DFT results

When a vacant oxygen site in triclinic Hf3SnO8 (space group P-1) is calculated with r2SCAN, against HSE06's band edges, the EC − ED of the O vacancy is 2.30 eV and the ionization energy of the deepest defect level, measured from the nearer band edge is 2.30 eV.